Formula & Space group & Theory & Result \\
\hline
rhombohedral Al$_3$GaSe$_6$ & R3 & DFT (PBE) & mass density 4.861 g cm⁻³; nearest-neighbor distance averaged over all atoms 2.548 Å; cell length a 6.489 Å; c-axis lattice parameter 17.55 Å; mean distance d$_{avg}$ of the 4 nearest atoms from the Se site 2.596 Å \\
PtNi2Fe3 & P3m1 & DFT (PBEsol) & mass density 11.28 g cm⁻³; nearest-neighbor distance averaged over all atoms 2.423 Å; cell length a 4.046 Å; c-axis lattice parameter 4.986 Å; mean distance d$_{avg}$ of the 14 nearest atoms from the Pt site 2.654 Å \\
LaInGe & P-6m2 & DFT (PBE) & mass density 6.814 g cm⁻³; nearest-neighbor distance averaged over all atoms 2.921 Å; cell length a 4.622 Å; c-axis lattice parameter 4.298 Å; mean distance d$_{avg}$ of the 3 nearest atoms from the In site 2.669 Å \\
rhombohedral CdZnS$_2$ & R3m & DFT (PBEsol) & mass density 4.596 g cm⁻³; nearest-neighbor distance averaged over all atoms 2.370 Å; cell length a 3.938 Å; c-axis lattice parameter 19.52 Å; mean distance d$_{avg}$ of the 4 nearest atoms from the S site 2.424 Å \\